First-principles data

When the (100) surface of BaGaAl (P4/nmm) (6.7 Å film) is calculated with optB88-vdW, the electron work function is 3.2 eV.
When a nanosheet of Hf$_3$S$_5$Te (No. 157) (4 layers thick) is calculated with r2SCAN meta-GGA, the calculated minimum vertical band gap is 1.536 eV.
We ran HSE06 hybrid DFT on IrPt$_2$Al$_4$ (No. 12) and found that its electronic density of states near the Fermi level (within about 0.4 eV) is 0.111 states/eV per atom.
When a (10-10)-oriented surface of Sc$_2$GeS (No. 166) (4.3 Å thick film) is calculated with HSE06 hybrid DFT, the electron work function is 3.5 eV.
We ran DFT (PBEsol) on Ni$_5$Co$_6$ (No. 12) and found that its formation energy is 0.0 eV/atom.
When a neutral missing Pd atom in Pd$_2$ZnIn (No. 225) (supercell size: 32 atoms, reference: pure elements) is calculated with PET-OMAD-S (machine-learned potential), the energy of formation is 1.0 eV.
We ran DFT (PBEsol) on a neutral Ir vacancy in Cr5Ir (P4/mmm) (24-atom cell) (remark: doubtful) and found that its average nearest-neighbor outward relaxation at the defect site is -0.055 Å and its displacement d$_{max}$ of the most displaced host atom is 0.138 Å.
We ran r2SCAN meta-GGA on Mg$_2$CoIrSn$_2$ (No. 115) and found that its bulk modulus B$_0$ is 88 GPa.
When V3MoRu12 (Imm2) is calculated with DFT (PBEsol), the Debye temperature from elastic wave velocities is 495.7 K.
When a slab model of the (110) surface of SrSiAs$_2$ (thickness ≈ 10 Å, indices referred to the ordered cell, Sb substituted for the outermost As) is calculated with WC, the E$_{vac}$ − E$_{CBM}$ is 3.3 eV.
When Li$_2$TaO$_3$ (No. 12) is calculated with SevenNet-0 (machine-learned potential), the formation energy is -2.4 eV/atom.
When a slab model of the (010) surface of MnFe$_6$Al$_5$ (around 12 Å thick, {110} surface in the parent cubic setting) is calculated with DFT (PBEsol), the electron work function is 4.7 eV.